compound; symmetry; theory; result
CaAl2Si2; P-3m1; r2SCAN+rVV10; "ρ 2.38 g/cc; cohesion energy 4.22 eV per atom; density of states at the Fermi energy 0.10 per eV per atom"
BaPbLuTaO6; R3; HSE06 with spin-orbit coupling; "proportion of conduction band edge spin polarization along one axis, HSE06 hybrid functional 56 %; conduction-band-edge spin splitting calculated with HSE06 12 meV; energy gap Eg from the HSE06 hybrid functional with spin–orbit interaction 4.59 eV; VB-edge spin splitting Δv from HSE06 11 meV; HSE06 Rashba coefficient αR at the CBM 0.23 eV Å; overall single-axis fraction of the CBM spin texture (HSE06) 43 %"
Li3SrMg4Pt2; R-3m; r2SCAN; E_f -0.5 eV per atom
ZnBe4S5; Imm2; r2SCAN; magnetization M 0.0 μ_B/atom